Simulation summary

According to HSE06-D3(BJ)//r2SCAN+rVV10 with a ωB97M-V cluster correction, the reaction Si-H* + MoO2Cl2 → Si-MoO2Cl* + HCl (ligand exchange on a hydrogen-ended surface) on Si(110), with one H on each top Si atom (A = 1.25 nm² per surface cell) (remark: not checked against measurements) has an adsorption energy before reaction (negative if bound) of -0.45 eV, a reaction energy (from the separated reactants to the separated products) of 0.57 eV, a reaction energy (from the separated reactants to the adsorbed products, before desorption) of 0.41 eV and a desorption energy of the gaseous product of 0.16 eV.
At the r2SCAN+rVV10//rev-vdW-DF2 level, the elementary step cyclo[C(CH2CH3)CH2CH2CH2CH]* → cyclo[C(CH2CH3)CH2CH2CHCH]* + H* on the Co(0001) surface (remark: not checked against measurements) shows a reaction energy (each species adsorbed separately) of -0.10 eV.
According to ωB97M-V/C-PCM//B3LYP-D4, the aqueous cleavage of the Si-N bond of Si(NHSiH3)2F-NHSiH3 (a cluster model of silicon nitride) by H2O2 (keeping its O-O bond) (3 additional explicit water molecules, 1 M etchant, associative mechanism) (remark: this method missed its lab check; ωB97M-V's Si-N barriers are far below those from measured etch rates) has a Gibbs energy barrier at 25 °C (largest rise from the reactants or any minimum reached first) of 80.4 kJ/mol and a log10 of the Eyring rate per bond in s⁻¹ (25 °C, 1 mol/L of etchant) of -1.3.
At the ωB97M-V/SMD//B3LYP-D4 level, the second intermediate in the aqueous cleavage of the Si-Ge bond of Si(GeH3)(OH)2-GeH3 (a cluster model of SiGe) by two HF (3 further explicit waters, etchant at 1 mol/L, its parts already together, associative path; at this point: with the bond broken and a new group on the center) shows an intrinsic atomic orbital charge on the central Si of 1.61 e, an intrinsic atomic orbital charge on the leaving Ge of -0.33 e and a Si-F Wiberg bond order (new bond) of 0.62.